harmonic transition-state theory on optB88-vdW//rev-vdW-DF2 run on C5H6(ad) → C5H5(ad) + H(ad) on the (110) facet of Mo (remark: the same calculation in rev-vdW-DF2 missed its lab check on barriers) finished: log10 k_fwd (s⁻¹) at 200 °C = 11.2, log10 k_fwd (s⁻¹) at 300 °C = 11.6, log10 k_fwd (s⁻¹) at 400 °C = 11.9, log10 of the backward rate constant in site⁻¹ s⁻¹ at 300 °C and unit coverages = 4.7, log10 of the reactive uptake coefficient per gas-surface collision at T = 300 °C = 0.0
harmonic transition-state theory on rev-vdW-DF2 run on surface reaction Ru(CH3)Cl(CO)3(ads) + H(ads) → RuCl(CO)3(ads) + CH4(ads) on Ru(0001) (remark: this method missed its lab check on barriers; a much lower path may exist) finished: common logarithm of the rate constant of the forward reaction in s⁻¹ per site, at 200 °C and unit coverages = -0.5, common logarithm of the rate constant of the forward reaction in s⁻¹ per site, at 300 °C and unit coverages = 1.9, common logarithm of the rate constant of the forward reaction in s⁻¹ per site, at 400 °C and unit coverages = 3.6, log10 of the backward rate constant in site⁻¹ s⁻¹ at 300 °C and unit coverages = -2.6